DFT-r2SCAN gives the (010) facet of monoclinic CaP$_4$O$_{11}$ (P2$_1$/c) (terminated by O over O, O, O, P and P) an outward displacement of the outermost O atoms relative to the slab centre of -1.86 Å.